Computed values

r2SCAN gives Co3 Pd1 Pt2 (space group P6<sub>3</sub>/mcm, No. 193) a K<sub>0</sub> of 195 GPa.
r2SCAN gives Al1 La1 N2 (space group I-42d, No. 122) a K<sub>0</sub> of 140 GPa.
r2SCAN gives Al1 Sb1 Te1 Zn1 (space group Pmn2<sub>1</sub>, No. 31) a K<sub>0</sub> of 52 GPa.
r2SCAN predicts that K2Cu2PtS4 (space group C2/m) has a K<sub>0</sub> of 54 GPa.
r2SCAN gives WNiP8 (space group P-31c) a K<sub>0</sub> of 153 GPa.
r2SCAN predicts that Al3 N4 Ta1 (space group P3m1, No. 156) has a K<sub>0</sub> of 235 GPa.
r2SCAN gives Al3 Cr1 Mo1 Si1 (space group C2, No. 5) a K<sub>0</sub> of 139 GPa.
r2SCAN predicts that Er1 Hf1 N2 (space group R-3m, No. 166) has a K<sub>0</sub> of 233 GPa.